{"compound": "Te at the Σ5 (310)[001] symmetric tilt grain boundary in fcc Ag", "system": "one solute atom per 1.07 nm²", "method": "r²SCAN", "remark": "not checked against measurements", "E(solute at its as-cleaved free-surface site) − E(solute on a substitutional site in bulk Ag) [eV]": -1.40}